unsupported (100) nanosheet comprising 6 cationic layers of m-HfO₂ (P21/c), NH₃ uptake: 1 per 27 Å² per face by one-shot HSE06 on r2SCAN+rVV10 orbitals and geometries (remark: not checked against measurements) → E_surf (mean of both faces, relative to the crystal and free NH3 at 0 K) 0.97 J/m^2, energy with respect to the bulk monoclinic (P21/c) phase and isolated NH₃ at 0 K 274.4 meV per cation, binding energy per adsorbed NH₃ relative to the pristine film (negative for favorable binding) -1.454 eV